DFT results

HSE06 gives the (010) surface of Ag2NiGaF8 [Cmmm] (7.4 Å film) an ionization potential (IP) of 8.1 eV.

PBEsol gives Pb5Sn2S7 [P-1, no. 2] (remark: without LO-TO splitting) a highest-frequency Γ mode without LO–TO splitting of 220 cm^-1.

r2SCAN gives alpha-lithia(110) (thickness t = 8.1 Å) an E_vac − E_CBM of 1.2 eV.

r2SCAN gives MoGaO3(010) [C2/c, no. 15] (thickness t = 9.1 Å) (remark: not the ground state) a ⟨dNN⟩ of 1.886 angstrom, a slab thickness d between the centres of the outermost atoms of 8.246 angstrom and a closest atom–atom distance of 1.712 angstrom.